Computed values

B3LYP predicts that In₂Al₂BP₅ [Cm, No. 8] has a calculated direct gap E_g,dir of 2.038 eV.